Task: estimate the PBEsol result for a neutral oxygen monovacancy (4-fold site) in BaCoSe2O8 (space group R-3, #148) (36-atom supercell).
Answer: calculated E_gap (HOMO-LUMO) 0.387 eV

Q: What does HSE06 give for the (110) face of Hf4CN3 (space group P4/mmm, #123) (6.8 Å thick film)?
A: The calculated band gap is 0.00 eV.

Task: estimate the PBEsol result for the (100) face of SrAg2GaGe (space group I4mm, #107) (6.7 Å thick film).
Answer: WF 3.83 eV

Q: What does r2SCAN+SOC give for antimony-site bismuth in NiAs-type CoSb (space group P6_3/mmc, #194) (1/16 substitution)?
A: The electronic density of states near the Fermi level (within about 0.4 eV) is 0.679 states/eV per atom.